DFT results

| Crystal | Case | Theory | Remark | Result |
|---|---|---|---|---|
| amorphous phase of In-Ga-Zn-O with 1:1:2 cation stoichiometry | Zn atom (neighbours O at 1.94, 1.98 and 2.12 Å; H at 1.66 Å; nearest metal Zn at 2.89 Å; 1.66 Å from the defect) at an O vacancy holding one H (charge +1; as H on metal; the missing O was bonded to 1 Ga and 2 Zn; nearest metals Zn at 1.7 Å, Zn at 1.8 Å, Ga at 2.6 Å, Zn at 3.1 Å and Ga at 3.2 Å) | HSE06 ΔSCF on r²SCAN geometries | not checked against measurements; a learned potential made the glass; without the cell's charged background, about 0.2 eV higher per unit of positive charge | EB(Zn 2p) − ⟨EB(Zn 2p, defect-free film)⟩ 0.17 eV |
| glassy InGaZnO4 | Zn atom (neighbours O at 1.89, 2.00, 2.01 and 2.14 Å; nearest metal Zn at 3.10 Å), melt-quench model no. 6, without defects | r²SCAN ΔSCF | not checked against measurements; a learned potential made the glass | EB(Zn 2p) − ⟨EB(Zn 2p, defect-free film)⟩ -0.29 eV |
| amorphous In-Zn oxide (In:Zn = 1:2) | Zn atom (with a share of the trapped electrons; neighbours O at 1.95, 2.03 and 2.06 Å; nearest metal In at 2.62 Å; 2.6 Å from the defect) at interstitial H (charge -1; as a hydroxyl; nearest metals Zn at 2.5 Å, Zn at 2.5 Å, Zn at 2.6 Å, Zn at 2.6 Å and In at 2.7 Å) | HSE06 ΔSCF on r²SCAN geometries | not checked against measurements; a learned potential made the glass; it may ionize in a larger cell; metals trap two of the electrons, and in HSE06 such forms are almost never as stable as charge +1; without the cell's charged background, about 0.2 eV higher per unit of positive charge | EB(Zn 2p) − ⟨EB(Zn 2p, defect-free film)⟩ -0.02 eV |
| amorphous phase of In-Ga-Zn-O with 1:3:6 cation stoichiometry | Zn atom (neighbours O at 1.88, 1.88, 2.11 and 2.25 Å; nearest metal Ga at 2.99 Å; 2.56 Å from the defect) at an O vacancy (charge +2; the missing O was bonded to 1 Ga and 2 Zn; nearest metals Ga at 1.8 Å, Zn at 2.6 Å, Zn at 3.0 Å, Zn at 3.3 Å and Zn at 3.5 Å) | HSE06 ΔSCF on r²SCAN geometries | not checked against measurements; a learned potential made the glass; includes a lasting rearrangement of the glass; without the cell's charged background, about 0.2 eV higher per unit of positive charge | EB(Zn 2p) − ⟨EB(Zn 2p, defect-free film)⟩ 0.37 eV |
| a-HfO2/a-InGa3Zn2O8 stack | Zn atom (bonded to 1 F at 1.96 Å and 3 O at 2.02 to 2.04 Å; bonded to the added F; 2.3 Å into the amorphous InGa3Zn2O8 from the interface) at an O vacancy with added F (charge +1; 0.8 Å into the amorphous InGa3Zn2O8 from the interface) in a stack | HSE06 ΔSCF | atoms' shifts narrowly missed their lab check; one small model of the interface; includes a wider rearrangement of the stack | Zn 2p BE shift (reference: mean peak position inside the amorphous InGa3Zn2O8, defect absent) 0.69 eV |
| amorphous phase of In-Ga-Zn-O with 4:2:3 cation stoichiometry | Zn atom (neighbours O at 1.95, 1.96, 2.04 and 2.17 Å; nearest metal Zn at 2.84 Å; 1.99 Å from the defect) at an O vacancy (charge +2; the missing O was bonded to 1 In, 1 Ga and 1 Zn; nearest metals Zn at 2.0 Å, Ga at 2.5 Å, In at 2.5 Å, Zn at 3.2 Å and Ga at 3.6 Å) | HSE06 ΔSCF on r²SCAN geometries | not checked against measurements; a learned potential made the glass; without the cell's charged background, about 0.2 eV higher per unit of positive charge | EB(Zn 2p) − ⟨EB(Zn 2p, defect-free film)⟩ 1.15 eV |
| a-Al2O3/a-InGa3Zn2O8 stack | Zn atom (bonded to 4 O at 1.92 to 2.06 Å; 1.7 Å into the amorphous InGa3Zn2O8 from the interface) in a stack | PBEsol ΔSCF on HSE06 geometries | atoms' shifts narrowly missed their lab check; one small model of the interface | ΔBE(Zn 2p) vs. the amorphous InGa3Zn2O8 interior mean -0.14 eV; Zn 2p XPS shift (initial-state part, referenced to the average peak position inside the amorphous InGa3Zn2O8 film) -0.07 eV; total minus initial-state Zn 2p core-level shift (both relative to the mean line inside the amorphous InGa3Zn2O8) -0.07 eV |
| amorphous In-Zn oxide (In:Zn = 1:5) | Zn atom (with a share of the trapped electrons; neighbours O at 1.95 and 2.00 Å; nearest metal Zn at 2.42 Å; 1.94 Å from the defect) at an O vacancy holding one H (charge -1; as H on metal; the missing O was bonded to 4 Zn; nearest metals Zn at 1.8 Å, Zn at 1.9 Å, Zn at 2.2 Å, Zn at 2.8 Å and Zn at 3.4 Å) | LAK ΔSCF on r²SCAN geometries | not checked against measurements; a learned potential made the glass; it may ionize in a larger cell; metals trap two of the electrons, and in HSE06 such forms are almost never as stable as charge +1; without the cell's charged background, about 0.2 eV higher per unit of positive charge | EB(Zn 2p) − ⟨EB(Zn 2p, defect-free film)⟩ 0.54 eV |
| amorphous phase of In-Ga-Zn-O with 3:1:1 cation stoichiometry | Zn atom (neighbours O at 1.88, 1.93 and 2.00 Å; nearest metal In at 3.00 Å; 2.36 Å from the defect) at an O vacancy (charge +2; the missing O was bonded to 2 In and 2 Zn; nearest metals In at 2.2 Å, In at 2.3 Å, Zn at 2.4 Å, Zn at 2.8 Å and Zn at 3.0 Å) | HSE06 ΔSCF on r²SCAN geometries | not checked against measurements; a learned potential made the glass; without the cell's charged background, about 0.2 eV higher per unit of positive charge | EB(Zn 2p) − ⟨EB(Zn 2p, defect-free film)⟩ 0.55 eV |
| Ga-Zn-O in the amorphous phase (Ga:Zn at. ratio 1:1) | Zn atom (neighbours O at 1.93, 2.00 and 2.03 Å; H at 1.60 Å; nearest metal Ga at 2.90 Å; 1.6 Å from the defect) at interstitial H (charge -1; as H on metal; nearest metals Zn at 1.6 Å, Zn at 1.9 Å, Ga at 2.2 Å, Ga at 3.0 Å and Ga at 3.1 Å) | r²SCAN ΔSCF | not checked against measurements; a learned potential made the glass; usually not the lowest form at this charge; without the cell's charged background, about 0.2 eV higher per unit of positive charge | EB(Zn 2p) − ⟨EB(Zn 2p, defect-free film)⟩ -0.02 eV |
| amorphous phase of In-Ga-Zn-O with 3:1:2 cation stoichiometry | nearest metal to an H on metal at an O vacancy holding one H (charge -1; with two electrons trapped on metals) | r²SCAN ΔSCF | not checked against measurements; a learned potential made the glass; without the cell's charged background, about 0.2 eV higher per unit of positive charge; some sites may ionize in a larger cell; most sites are probably less stable than at charge +1 | avg. ΔBE(Zn 2p) (4 Zn sites, vs. mean Zn BE of the defect-free film) 0.27 eV; Zn 2p CLS (min. of 4 Zn sites, site BE minus average Zn BE in the defect-free film) 0.14 eV; ΔBE(Zn 2p) relative to the Zn mean in the defect-free film (max of 4 Zn sites) 0.49 eV |
| amorphous phase of In-Ga-Zn-O with 1:2:1 cation stoichiometry | Zn atom (neighbours O at 1.90 and 1.90 Å; H at 1.61 Å; nearest metal Zn at 2.89 Å; 1.61 Å from the defect) at an O vacancy holding two H (charge 0; as two H on metals; the missing O was bonded to 1 Ga and 3 Zn; nearest metals Zn at 1.7 Å, Zn at 1.9 Å, Zn at 1.9 Å, Ga at 2.4 Å and In at 3.5 Å) | HSE06 ΔSCF on r²SCAN geometries | not checked against measurements; a learned potential made the glass; includes a lasting rearrangement of the glass | EB(Zn 2p) − ⟨EB(Zn 2p, defect-free film)⟩ 0.44 eV |